Within RPBE, RuSi [Pm-3m] (in tension along [110], other stresses relaxed) is found to have a true tensile stress (at 1% tensile strain) of 2.07 GPa, a true tensile stress (at 2.5% tensile strain) of 5.31 GPa and a true tensile stress (at 5% tensile strain) of 10.6 GPa.
Si3N4 [P63/m] (β-Si3N4-type structure, in tension along [10-10], other stresses relaxed) was studied in RPBE, where its true tensile stress (at 15% tensile strain) equals 45.3 GPa, its true tensile stress (at 17.5% tensile strain) equals 50.5 GPa, its true tensile stress (at 20% tensile strain) equals 53.5 GPa and its true tensile stress (at 21.2% tensile strain) equals 53.7 GPa.
trigonal SiO2 [#152] (α-quartz structure, in tension along [10-11], other stresses relaxed) was studied in DFT-PBEsol (remark: the indices depend on the axes' setting, which may be turned 180° about c from the usual one), where its true tensile stress (at 12.5% tensile strain) equals 15.0 GPa, its true tensile stress (at 15% tensile strain) equals 20.0 GPa, its true tensile stress (at 17.5% tensile strain) equals 25.1 GPa, its true tensile stress (at 20% tensile strain) equals 30.1 GPa, its true tensile stress (at 22.5% tensile strain) equals 34.9 GPa and its true tensile stress (at 25% tensile strain) equals 39.3 GPa.
cubic InAs [#216] (in tension along [110], other stresses relaxed) was studied in RPBE, where its true tensile stress (at 15% tensile strain) equals 6.56 GPa, its true tensile stress (at 17.5% tensile strain) equals 7.09 GPa, its true tensile stress (at 20% tensile strain) equals 7.47 GPa, its true tensile stress (at 22.5% tensile strain) equals 7.72 GPa, its true tensile stress (at 25% tensile strain) equals 7.87 GPa and its true tensile stress (at 27.5% tensile strain) equals 7.87 GPa.
Ge [Fd-3m] (under a constant hydrostatic tension of 2 GPa, in tension along [100], other stresses relaxed, stress and strain counted from the hydrostatic state) was studied in RPBE, where its true tensile stress (at 15% tensile strain) equals 9.22 GPa, its true tensile stress (at 17.5% tensile strain) equals 10.1 GPa, its true tensile stress (at 20% tensile strain) equals 10.9 GPa, its true tensile stress (at 22.5% tensile strain) equals 11.4 GPa, its true tensile stress (at 25% tensile strain) equals 11.7 GPa and its true tensile stress (at 27.5% tensile strain) equals 11.8 GPa.
Within DFT (r2SCAN), cubic Rh [#225] (under a constant hydrostatic pressure of 4 GPa, in tension along [100], other stresses relaxed, stress and strain counted from the hydrostatic state) (remark: run without spin, though a magnetic state lies lower at the highest stress; past the first instability in r2SCAN) is found to have a true tensile stress (at 27.5% tensile strain) of 39.3 GPa, a true tensile stress (at 30% tensile strain) of 39.6 GPa, a true tensile stress (at 32.5% tensile strain) of 39.6 GPa, a true tensile stress (at 35% tensile strain) of 39.3 GPa and a true tensile stress (at 37.5% tensile strain) of 38.7 GPa.
An ordered alloy with Sb on 1 of 4 As sites in GaAs [#216] (neutral Ga4As3Sb cell of symmetry P-43m, in tension along [111], other stresses relaxed) was studied in DFT-PBEsol, where its true tensile stress (at 1% tensile strain) equals 1.16 GPa, its true tensile stress (at 2.5% tensile strain) equals 2.85 GPa, its true tensile stress (at 5% tensile strain) equals 5.47 GPa, its true tensile stress (at 7.5% tensile strain) equals 7.74 GPa, its true tensile stress (at 10% tensile strain) equals 9.56 GPa and its true tensile stress (at 12.5% tensile strain) equals 10.9 GPa.
Within DFT-PBEsol, cubic Ta [#229] (under a constant hydrostatic pressure of 8 GPa, in tension along [111], other stresses relaxed, stress and strain counted from the hydrostatic state) is found to have a true tensile stress (at 1% tensile strain) of 2.28 GPa, a true tensile stress (at 2.5% tensile strain) of 5.50 GPa, a true tensile stress (at 5% tensile strain) of 9.94 GPa, a true tensile stress (at 7.5% tensile strain) of 12.4 GPa, a true tensile stress (at 10% tensile strain) of 13.7 GPa and a true tensile stress (at 12.5% tensile strain) of 16.8 GPa.
Within DFT-PBEsol, an ordered alloy with Y on 1 of 4 Al sites in AlN [P63mc] (wurtzite structure, neutral Al3YN4 cell of symmetry P3m1, Y fills whole (0001) planes, in tension along [0001], other stresses relaxed) is found to have a true tensile stress (at 15% tensile strain) of 30.6 GPa, a true tensile stress (at 16.2% tensile strain) of 30.2 GPa and a true tensile stress (at 17.5% tensile strain) of 27.1 GPa.
Within DFT (r2SCAN), rhombohedral NbLiO3 [#161] (LiNbO3-type structure, in tension along [0001], other stresses relaxed) (remark: past the first instability in r2SCAN) is found to have a true tensile stress (at 27.5% tensile strain) of 24.3 GPa.
cubic BN [#216] (in tension along [111], other stresses relaxed) was studied in DFT-PBEsol, where its true tensile stress (at 10.6% tensile strain) equals 61.5 GPa, its true tensile stress (at 11.2% tensile strain) equals 61.4 GPa, its true tensile stress (at 11.9% tensile strain) equals 59.7 GPa and its true tensile stress (at 12.5% tensile strain) equals 55.7 GPa.
TiN [Fm-3m] (in tension along [111], other stresses relaxed) was studied in DFT-PBEsol (remark: past the first instability in r2SCAN), where its true tensile stress (at 32.5% tensile strain) equals 101.8 GPa, its true tensile stress (at 35% tensile strain) equals 105.0 GPa, its true tensile stress (at 37.5% tensile strain) equals 107.5 GPa, its true tensile stress (at 40% tensile strain) equals 109.1 GPa, its true tensile stress (at 42.5% tensile strain) equals 109.6 GPa and its true tensile stress (at 45% tensile strain) equals 108.6 GPa.
hexagonal Ru [#194] (in tension along [0001], other stresses relaxed) was studied in DFT-PBEsol (remark: past the first instability in r2SCAN), where its true tensile stress (at 22.5% tensile strain) equals 53.6 GPa.
Within DFT-PBEsol, tetragonal WSi2 [#139] (C11b structure, in uniaxial strain normal to (001), lateral lattice held) is found to have a true tensile stress (at 1.2% tensile strain) of 6.39 GPa, a true tensile stress (at 3% tensile strain) of 14.6 GPa, a true tensile stress (at 6% tensile strain) of 24.9 GPa and a true tensile stress (at 9% tensile strain) of 32.1 GPa.
C [Fd-3m] (in tension along [211], other stresses relaxed) was studied in DFT (r2SCAN), where its true tensile stress (at 15% tensile strain) equals 90.0 GPa.
Within r²SCAN+rVV10, hexagonal MoS2 [#194] (2H polytype, in tension along [2-1-10], other stresses relaxed) is found to have a true tensile stress (at 15% tensile strain) of 17.3 GPa.
cubic CoSi2 [#225] (fluorite-type structure, in tension along [100], other stresses relaxed) was studied in DFT (r2SCAN) (remark: run without spin, though a magnetic state lies lower at the highest stress; past the first instability in r2SCAN), where its true tensile stress (at 60% tensile strain) equals 42.5 GPa, its true tensile stress (at 62.5% tensile strain) equals 42.2 GPa and its true tensile stress (at 65% tensile strain) equals 41.8 GPa.
Within DFT (r2SCAN), NiAl [Pm-3m] (under a constant hydrostatic pressure of 8 GPa, in tension along [111], other stresses relaxed, stress and strain counted from the hydrostatic state) (remark: past the first instability in r2SCAN) is found to have a true tensile stress (at 15% tensile strain) of 28.4 GPa, a true tensile stress (at 17.5% tensile strain) of 29.6 GPa, a true tensile stress (at 20% tensile strain) of 30.4 GPa, a true tensile stress (at 22.5% tensile strain) of 30.9 GPa, a true tensile stress (at 25% tensile strain) of 31.1 GPa and a true tensile stress (at 27.5% tensile strain) of 31.0 GPa.
Within DFT-PBEsol, orthorhombic TiSi2 [#70] (C54 structure, axes b < a < c, in uniaxial strain normal to (001), lateral lattice held) is found to have a true tensile stress (at 1.2% tensile strain) of 4.98 GPa, a true tensile stress (at 3% tensile strain) of 11.4 GPa, a true tensile stress (at 6% tensile strain) of 19.4 GPa and a true tensile stress (at 9% tensile strain) of 25.1 GPa.
cubic CdTe [#216] (in tension along [100], other stresses relaxed) was studied in RPBE (remark: past the first instability in r2SCAN), where its true tensile stress (at 47.5% tensile strain) equals 9.81 GPa.
An ordered alloy with Ge on 1 of 16 Si sites in Si [#227] (neutral Si15Ge cell of symmetry F-43m, in tension along [111], other stresses relaxed) was studied in RPBE, where its true tensile stress (at 15% tensile strain) equals 17.4 GPa, its true tensile stress (at 17.5% tensile strain) equals 17.8 GPa, its true tensile stress (at 20% tensile strain) equals 17.6 GPa and its true tensile stress (at 22.5% tensile strain) equals 16.5 GPa.
rhombohedral Al2O3 [#167] (corundum-type structure, in uniaxial strain normal to (0001), lateral lattice held) was studied in RPBE (remark: past the first instability in r2SCAN), where its true tensile stress (at 15% tensile strain) equals 49.2 GPa, its true tensile stress (at 16.9% tensile strain) equals 50.3 GPa, its true tensile stress (at 17.6% tensile strain) equals 50.2 GPa, its true tensile stress (at 18% tensile strain) equals 50.0 GPa, its true tensile stress (at 18.8% tensile strain) equals 49.1 GPa and its true tensile stress (at 19.5% tensile strain) equals 47.7 GPa.
cubic TaN [#225] (in tension along [110], other stresses relaxed) was studied in DFT-PBEsol (remark: in r2SCAN the structure is unstable, or nearly so, even before it's strained), where its true tensile stress (at 7.5% tensile strain) equals 12.3 GPa, its true tensile stress (at 7.8% tensile strain) equals 12.1 GPa, its true tensile stress (at 8.1% tensile strain) equals 11.6 GPa, its true tensile stress (at 8.8% tensile strain) equals 10.5 GPa and its true tensile stress (at 10% tensile strain) equals 8.93 GPa.
Within DFT (r2SCAN), W [Im-3m] (in uniaxial strain normal to (100), lateral lattice held) is found to have a true tensile stress (at 1.2% tensile strain) of 6.55 GPa, a true tensile stress (at 3% tensile strain) of 15.3 GPa, a true tensile stress (at 6% tensile strain) of 27.2 GPa, a true tensile stress (at 9% tensile strain) of 36.5 GPa, a true tensile stress (at 12% tensile strain) of 43.4 GPa and a true tensile stress (at 15% tensile strain) of 47.8 GPa.
Within RPBE, cubic Mo [#229] (in tension along [211], other stresses relaxed) is found to have a true tensile stress (at 1% tensile strain) of 2.67 GPa, a true tensile stress (at 2.5% tensile strain) of 6.41 GPa, a true tensile stress (at 5% tensile strain) of 11.8 GPa, a true tensile stress (at 7.5% tensile strain) of 16.2 GPa, a true tensile stress (at 10% tensile strain) of 19.6 GPa and a true tensile stress (at 12.5% tensile strain) of 22.0 GPa.
Within RPBE, orthorhombic NiSi [#62] (MnP-type structure, axes b < a < c, in tension along [110], other stresses relaxed) (remark: not well converged with the k-mesh, so an early peak may not be real) is found to have a true tensile stress (at 1% tensile strain) of 2.51 GPa, a true tensile stress (at 2.5% tensile strain) of 5.73 GPa, a true tensile stress (at 5% tensile strain) of 10.2 GPa, a true tensile stress (at 6.2% tensile strain) of 12.0 GPa, a true tensile stress (at 6.9% tensile strain) of 12.5 GPa and a true tensile stress (at 7.5% tensile strain) of 12.8 GPa.
tetragonal IrO2 [#136] (rutile-type structure, in tension along [100], other stresses relaxed) was studied in DFT (r2SCAN) (remark: run without spin, though a magnetic state lies lower at the highest stress), where its true tensile stress (at 30% tensile strain) equals 53.9 GPa, its true tensile stress (at 32.5% tensile strain) equals 54.3 GPa, its true tensile stress (at 35% tensile strain) equals 53.6 GPa and its true tensile stress (at 37.5% tensile strain) equals 49.5 GPa.
Within DFT-PBEsol, GaN [P63mc] (wurtzite structure, under a constant hydrostatic pressure of 8 GPa, in tension along [2-1-10], other stresses relaxed, stress and strain counted from the hydrostatic state) is found to have a true tensile stress (at 15% tensile strain) of 32.0 GPa, a true tensile stress (at 17.5% tensile strain) of 34.6 GPa, a true tensile stress (at 20% tensile strain) of 36.0 GPa, a true tensile stress (at 21.3% tensile strain) of 36.2 GPa, a true tensile stress (at 22.5% tensile strain) of 36.1 GPa and a true tensile stress (at 23.8% tensile strain) of 34.8 GPa.
Within DFT (r2SCAN), InP [F-43m] (in tension along [110], other stresses relaxed) is found to have a true tensile stress (at 15% tensile strain) of 9.67 GPa, a true tensile stress (at 17.5% tensile strain) of 10.5 GPa, a true tensile stress (at 20% tensile strain) of 11.1 GPa, a true tensile stress (at 22.5% tensile strain) of 11.4 GPa, a true tensile stress (at 24.1% tensile strain) of 11.5 GPa and a true tensile stress (at 25% tensile strain) of 11.4 GPa.
Within RPBE, SiC [P63mc] (4H polytype, in tension along [10-11], other stresses relaxed) is found to have a true tensile stress (at 15% tensile strain) of 44.8 GPa, a true tensile stress (at 17.5% tensile strain) of 47.7 GPa, a true tensile stress (at 18.5% tensile strain) of 47.9 GPa, a true tensile stress (at 20% tensile strain) of 47.3 GPa and a true tensile stress (at 22.5% tensile strain) of 36.7 GPa.
Within RPBE, monoclinic Ga2O3 [#12] (β-gallia-type structure, axes b < c < a, β = 104°, in tension along [101], other stresses relaxed) is found to have a true tensile stress (at 8.8% tensile strain) of 7.11 GPa, a true tensile stress (at 9.1% tensile strain) of 7.03 GPa, a true tensile stress (at 9.4% tensile strain) of 6.79 GPa and a true tensile stress (at 10% tensile strain) of 6.03 GPa.
tetragonal MoSi2 [#139] (C11b structure, in uniaxial strain normal to (100), lateral lattice held) was studied in RPBE, where its true tensile stress (at 1.2% tensile strain) equals 4.45 GPa, its true tensile stress (at 3% tensile strain) equals 10.6 GPa, its true tensile stress (at 6% tensile strain) equals 19.3 GPa, its true tensile stress (at 9% tensile strain) equals 26.4 GPa, its true tensile stress (at 12% tensile strain) equals 32.0 GPa and its true tensile stress (at 15% tensile strain) equals 36.3 GPa.